Simulation summary

At the rigid-ion Morse (force field) level, 3R-ScCuO2 (biaxial ε∥ = +1.5%, (0001) plane) shows an E_strain of 4.614 meV/atom and an average of the two in-plane principal stresses (tension taken as positive) of 3.773 GPa.

According to LAK, NbW3SSe7 (P3m1, #156) (pressure: 3 GPa) has a density of states N(E) averaged over approximately EF ± 0.4 eV of 0.208 states/eV per atom.

At the GGA-PBEsol level, ZrMn6GaSi5 (P-6m2, #187) shows a magnetic moment per atom of 0.72 μB/atom.

According to LDA, C18H8N4O2 (P21/c) (at 1 GPa) has a calculated Eg of 1.05 eV.

At the r²SCAN level, HgIn4As4Se (R3m) (+0.75% shear strain between [0001] and [1-100]) shows an E_strain of 0.110 meV/atom and a τ_shear of 0.165 GPa.

At the PET-OMat-S (machine-learned potential) level, Pb5MgSe6 (C2/m, #12) shows a lowest zone-center optical phonon frequency (negative if imaginary) of 30.23 cm-1.

At the AM05+SOC level, MnHg3Se4 (P-43m, #215) shows a density of states N(E) averaged over approximately EF ± 0.2 eV of 0.051 states/eV per atom, a largest single-site spin moment (m_max) of 4.129 μ_B and a highest atom-resolved orbital moment mL in absolute value of 0.014 μ_B.

According to r²SCAN, In2Ga3P5 (Imm2, #44) has a formation energy from the elements of -0.44 eV/atom.

At the r²SCAN level, Y8P4TeSe3 (Imm2, #44) shows a calculated Eg of 0.00 eV.

At the r²SCAN level, VCoGe (Pnma, #62) (biaxial ε∥ = -1%, (100) plane) shows a density of states N(E) averaged over approximately EF ± 0.4 eV of 0.729 states/eV per atom, an E_strain of 2.922 meV/atom and an average of the two in-plane principal stresses (tension taken as positive) of -3.706 GPa.

According to GGA-PBEsol, Au5Ni4 (C2/m, #12) (moments aligned ferromagnetically) (remark: doubtful) has a spin polarization near the Fermi level of -29.76 %.

At the r²SCAN level, TiSnPt2S8 (C2/m, #12) ([001] axis strained uniaxially by +1.6%) shows an average electron effective mass of 0.41 mₑ.